H diffusion along the Σ5 (001) twist grain boundary in fcc Cu | r2SCAN (remark: this method missed its lab check) | activation energy including any defect formation (along [310]): 0.26 eV | activation energy including any defect formation (along [-130]): 0.26 eV | activation energy in the easiest direction minus the bulk's: -0.10 eV | activation energy in the easiest direction minus the bulk's, plus the segregation energy: -0.29 eV
P diffusion along the Σ13 (31-40)[0001] symmetric tilt grain boundary in hcp Ru | PBEsol (remark: the same calculation in r2SCAN missed its lab check) | activation energy including any defect formation (along [0001]): 2.54 eV | activation energy including any defect formation (along [5-720]): 2.85 eV | activation energy in the easiest direction minus the bulk's: -1.42 eV | activation energy in the easiest direction minus the bulk's, plus the segregation energy: -3.65 eV
tantalum impurity diffusion along the Σ7 [1̄11](321) STGB of FCC rhodium | PBEsol (remark: the same calculation in r2SCAN missed its lab check) | activation energy including any defect formation (along [-111]): 2.01 eV | activation energy including any defect formation (along [1-45]): 2.20 eV | activation energy in the easiest direction minus the bulk's: -2.04 eV | activation energy in the easiest direction minus the bulk's, plus the segregation energy: -2.15 eV